When Al3 In1 S4 (P6₃mc, no. 186) is calculated with PBEsol+D3(BJ), the computed VBM–CBM gap is 1.1 eV.